Simulation summary

rev-vdW-DF2 gives an ordered monolayer of C6H6O (R-OH → RO* + H*, R = phenyl, H* on a surface anion) on adsorbate-free rutile-type SnO$_{2}$(110) (coverage 3.11 molecules nm⁻², 2 per surface cell) (remark: this kind of calculation missed its lab check; sensitive to the slab's thickness; such tilts were far too large) an average inclination of the tails to the substrate normal of 43.5 deg.
harmonic transition-state theory on RPBE//rev-vdW-DF2 predicts that Rh(CH$_{2}$CHCH$_{2}$)$_{3}$* → Rh(CH$_{2}$CHCH$_{2}$)$_{2}$(CH$_{2}$CHCH)* + H* on Rh(111) precovered with 10.2 O/nm² (simulation cell of 1.57 nm² in the surface plane) (remark: an adsorbed state may be short-lived; may be too fast, as any rise to the separated fragments isn't counted; the reactant is unbound in this method, so this means little) has a base-10 logarithm of the forward reaction rate constant in s⁻¹ at 200 °C of 3.8, a base-10 logarithm of the forward reaction rate constant in s⁻¹ at 300 °C of 5.4 and a base-10 logarithm of the forward reaction rate constant in s⁻¹ at 400 °C of 6.5.
LAK on r²SCAN geometries gives an O atom (bonded to 1 Ga and 2 Zn; 3.91 Å from the defect) at an O vacancy holding one H (charge +1; as H on metal; the missing O was bonded to 2 Ga and 1 Zn; nearest metals Ga at 1.7 Å, Zn at 3.0 Å, Ga at 3.0 Å, Ga at 3.2 Å and Ga at 3.5 Å) in non-crystalline Ga-Zn oxide of metal composition Ga:Zn = 2:1 (remark: such values missed their lab check; a learned potential made the glass; includes a lasting rearrangement of the glass; the sign means little, as η is near 1) a NQCC C_Q for ¹⁷O of 3.57 MHz.
RPBE//r²SCAN+rVV10 predicts that the reaction ScBr2* + F* → Sc vacancy + ScFBr2(g) at a top Sc atom (originally bonded to 6 F) on hexacoordinate site on the (100) face of ScF$_{3}$ (lateral cell area of 1.62 nm²) (remark: not checked against measurements; includes a rearrangement of the surface; the vacancy's form may be peculiar to r2SCAN+rVV10) has a desorption energy of the etching product of 3.52 eV.
r2SCAN predicts that zinc interstitial in amorphous Nb$_{2}$O$_{5}$ (+2 charge state, average over supercells) (remark: not checked against measurements; a learned potential made the glass) has an energy barrier to migrate 10 Å from the most stable site of 1.14 eV.
HSE06 gives interstitial O near the interface of Al2O3 on 4H-SiC(0001) (0.4 Å into the amorphous Al2O3 from interface 2, the C face, (000-1), of 4H-SiC against Al2O3, bonded to 3 Si at charge +2, bonded to 2 Al + 1 C at charge -2, Fermi level at the VBM of 4H-SiC, against O2 molecules) (remark: one site in one model; not checked against measurements) a defect formation energy in charge state 0 of -1.34 eV.
PBEsol on r²SCAN geometries predicts that silicon-site zinc in Ni$_{2}$Si (space group Pnma, No. 62) (remark: not checked against measurements) has a dissolution energy of Zn with elemental bulk Zn and Si as reference states of 1.00 eV.
r2SCAN predicts that BeCu (space group Pm$\bar{3}$m, No. 221) (shear plane (112), shear direction [$\bar{1}$$\bar{1}$1], remaining stresses zero) has a d(Cu–Cu) (most elongated Cu–Cu bond, shear strain γ = 14%) of 2.923 Å, a d(Cu–Cu) (most elongated Cu–Cu bond, shear strain γ = 17.5%) of 2.988 Å and a d(Cu–Cu) (most elongated Cu–Cu bond, shear strain γ = 21%) of 3.052 Å.
RPBE//r²SCAN+rVV10 predicts that the reaction Ge2H6(g) → Ge2H5* + H* (dissociative adsorption; Ge2H5 goes to the Ge atom and H to the Sn atom) at the two atoms of one dimer (bare Ge and bare Sn) on Ge(001)-(2×1):H surface, apart from the reacting sites (2.56 nm² slab cell) (remark: r2SCAN+rVV10 missed its lab check on barriers) has an activation energy with respect to the adsorbed reactant of 0.91 eV, a transition-state energy relative to the separated reactants of 1.17 eV, a barrier for the reverse reaction of 1.78 eV and an overall activation energy, largest rise from any state to a later one of 1.17 eV.
HSE06 predicts that Y on La's site next to a vacancy of O in hexagonal La2O3 (space group P-3m1) (charge -1, spin 1/2, on the O site with 6 La at a mean 2.73 Å, about C1 symmetry, nucleus: La with 7 O at 2.37 to 2.91 Å, 3.73 Å from the atom with the most spin) (remark: this charge is never the stable one; the defect's images may have set the spin's place; the isotropic part lacks core polarization) has a smallest-magnitude principal value of the ¹³⁹La hyperfine tensor of 0.36 MHz, a lanthanum-139 principal hyperfine constant A$_{2}$ (second largest in magnitude) of -10.7 MHz and a largest-magnitude principal value of the ¹³⁹La hyperfine tensor of -12.7 MHz.
r²SCAN+rVV10 predicts that a loss peak (mostly the bend of OH bonded to Hf and Si) in the infrared difference spectrum (after less before, reacting groups only, field normal to the surface, 20 cm-1 line width) of the step O-HfI3* + NH3 → O-HfI2(NH2)* + HI (earlier: HfI4 binds at O-H and loses I as HI) on α-cristobalite SiO$_{2}$(101) surface with 4.9 single silanol groups per nm² (lateral cell size 1.6 nm²) (remark: such values missed their lab check in r2SCAN+rVV10; the product may have lower forms) has a harmonic frequency of 1148 cm⁻¹.
r2SCAN gives an O atom (neighbours Ga at 1.98 Å (which has 5 O), In at 2.19 Å (4 O), In at 2.26 Å (6 O), In at 2.30 Å (5 O); 2.63 Å from the defect) at an O vacancy holding one H (charge +1; as H on metal; the missing O was bonded to 3 In and 1 Ga; nearest metals In at 2.1 Å, In at 2.1 Å, Ga at 2.4 Å, In at 2.6 Å and In at 3.6 Å) in amorphous In-Ga oxide (In:Ga = 3:1) (remark: not checked against measurements; a learned potential made the glass; without the cell's charged background, about 0.2 eV higher per unit of positive charge; with the core hole its sign may differ) an initial-state ΔBE(O 1s) vs. the O mean in the defect-free film of 0.50 eV and an initial-state ΔBE(O 1s) vs. the same atom without the defect of 0.34 eV.
r²SCAN ΔSCF gives a substitutional nitrogen impurity paired with a substitutional antimony impurity in diamond-cubic Ge (at the measured lattice, charge 0, atom: Sb with 3 Ge at 2.61 to 2.62 Å and 1 N at 3.13 Å, part of the defect) (remark: such values missed their lab check, which had only other elements; one k-point can split like atoms by about 0.3 eV) a Sb 3d binding energy minus that of antimony substituting for germanium in charge state +1 of -1.00 eV, a Sb 3d initial-state CLS vs. Sb_Ge (q = +1) of -1.03 eV and a core-hole screening contribution to the Sb 3d binding-energy shift with respect to substitutional Sb_Ge with charge +1 of 0.03 eV.
PBEsol gives molybdenum atoms randomly occupying tungsten lattice sites in CW (space group P$\bar{6}$m2, No. 187) (c = 2.9/100 per lattice site, or 6% relative to W sites only) a N(E$_{F}$) of 0.15 states/(eV atom).
HSE06 predicts that a complex of one oxygen vacancy and one added hydrogen atom near the boundary between an amorphous Al$_{2}$O$_{3}$ film and bixbyite-phase In$_{2}$O$_{3}$(001) (5.2 Å from interface 1 on the amorphous Al$_{2}$O$_{3}$ side) (remark: one site in one model; the defect moves or rebonds away from this site; a lower structure may be missing; the passivant doesn't stay bonded at the defect; binding against interstitial H probably comes from the glass's unlike sites, not an attraction; includes a wider rearrangement of the stack; not checked against measurements) has a binding energy (positive if bound) relative to interstitial H 4.9 Å into the amorphous Al2O3 (Fermi level at mid-gap of bixbyite In2O3) of 0.54 eV.
ωB97M-V//ωB97X-D3(BJ) gives the product complex of the gas-phase protolysis MnCp2 + HI → MnCpI + CpH (sextet) (remark: not checked against measurements; a ground state's spin is unsure) an enthalpy minus the summed enthalpies of the isolated reactants, all at 298 K of -101.6 kJ/mol.
r²SCAN+rVV10//rev-vdW-DF2 predicts that cyclo[C(CH$_{3}$)(SiCl$_{3}$)CHCHCHCH]* on Sc/Si-terminated ScSi (010) (cell axes c < a < b) (remark: the same calculation in rev-vdW-DF2 missed its lab check on binding energies; some starts fell apart, so it may be short-lived) has a ΔG$_{ads}$ (harmonic approximation, 200 °C, 10 Pa) of -0.13 eV, a ΔG$_{ads}$ (harmonic approximation, 300 °C, 10 Pa) of 0.17 eV and a ΔG$_{ads}$ (harmonic approximation, 400 °C, 10 Pa) of 0.46 eV.
PBEsol ΔSCF on r²SCAN+rVV10 geometries gives an N atom (in C8H21N2Si; bonded to 2 C and Si, and to W of the surface) of reacted SiH2(NEt2)2 (split into C8H21N2Si (on W) and H (on W)) on pristine W(110) (0.67 nm⁻² coverage) (remark: not checked against measurements; other products may be lower) a core-level N 1s binding-energy shift (relative to N bonded to 2 C and Si in gaseous SiH2(NEt2)2, after adding the adsorbate-free surface's work function) of 0.38 eV.
r²SCAN molecular dynamics predicts that one impact of a neutral 5 eV F atom on initially bare Si(100), with buckled dimers (p(2×2)), after adding 13.5 F per nm² (incident along the normal, aimed at a point 0.1 Å from the highest Si atom, on a line that passes 1.30 Å from F 0.8 Å above the top and 1.50 Å from F 0.6 Å above the top, slab at 0 K, depths below the host's highest atom, negative above it) (remark: the total energy wasn't well conserved; one trajectory, not a mean) has a slab kinetic energy at 1.2 fs of 0.00 eV, a slab kinetic energy at 9.8 fs of 0.02 eV, a slab kinetic energy at 18.3 fs of 0.25 eV, a slab kinetic energy at 28.9 fs of 2.90 eV, a slab kinetic energy at 30.4 fs of 3.24 eV and a slab kinetic energy at 41.3 fs of 3.09 eV.
LC-ωPBE-D3(BJ)/SMD//B3LYP-D4 predicts that the aqueous oxidation of the Ge-Si bond of GeH(OH)2-SiH3 (a cluster model of SiGe) by H2O2 with HF (3 further explicit waters, etchant at 1 mol/L, its parts already together, multistep oxidation) (remark: this method missed its lab check; no saddle was found, so a constrained structure stands in for it) has a free energy of the second transition state (formation of the Si–O bond) relative to the isolated reactants at 25 °C of 35.7 kJ/mol and a Gibbs free energy of the fourth transition state (Si-F bond cleavage) relative to the separated reactants at 25 °C of 55.1 kJ/mol.
PBEsol on r²SCAN geometries gives antimony interstitial in amorphous NbN (relaxation started from the biggest holes in the network, averaged over sites) (remark: not checked against measurements; a learned potential made the glass; an estimate, as the glass settled further at some sites; the glass settled further at some sites) a solution energy relative to bulk Sb of 1.27 eV.
HSE06 on r²SCAN+rVV10 geometries predicts that tetragonal (P42/nmc) ZrO2 (clamped to the polar phase's (101) plane at -3% biaxial strain, in its own lowest orientation) (remark: not checked against measurements) has a HOMO energy relative to the polar Pca2_1 film, anion-aligned of -0.05 eV and an anion-aligned conduction band edge, with the polar Pca21 film's conduction band edge as zero of 0.17 eV.
r2SCAN gives a carbon interstitial paired with an oxygen interstitial in 4H-CSi (net magnetization 1 μB (q = -1), 0 μB (q = -2)) (remark: such values missed their lab check) a structural relaxation energy of the q = -1 state from the atomic positions of the q = -2 state of 0.80 eV, a Huang–Rhys factor S for relaxation in charge state -1 from the geometry of charge state -2 of 19, an energy of the effective phonon mode at charge -1, 1D configuration coordinate for the -1/-2 transition of 39 meV, a structural relaxation energy of the q = -2 state from the atomic positions of the q = -1 state of 0.48 eV, a Huang–Rhys factor S for relaxation in charge state -2 from the geometry of charge state -1 of 8.2 and an energy of the effective phonon mode at charge -2, 1D configuration coordinate for the -1/-2 transition of 53 meV.
LAK on r²SCAN geometries predicts that a Ga atom (bonded to 4 O; 3.99 Å from the defect) at interstitial H (charge -1; as a hydroxyl; nearest metals Ga at 2.4 Å, Ga at 2.8 Å, Zn at 2.8 Å, In at 2.9 Å and In at 3.1 Å) in amorphous mixed oxide of indium, gallium and zinc in the atomic proportions 2:3:1 (remark: such values missed their lab check; a learned potential made the glass; it may ionize in a larger cell; metals trap two of the electrons, and in HSE06 such forms are almost never as stable as charge +1; includes a lasting rearrangement of the glass) has a ⁷¹Ga quadrupolar coupling constant C_Q of -10.6 MHz.